Calculations on the band of the Si-O stretch of OH bonded to Hf and Si (one mode per cell) at the reacting site before the step O-HfCl3* + O → O-HfOCl2* + Cl (earlier: HfCl4 binds at O-H and loses Cl as HCl) on SiO<sub>2</sub>(101) (α-cristobalite, 4.9 single silanols/nm²) (1.6 nm² cell) with r2SCAN+rVV10 (remark: not checked against measurements; less sure, as it couples to atoms that were held) yield an infrared intensity I<sub>⊥</sub> (per cell, field perpendicular to the surface plane) of 29 km/mol.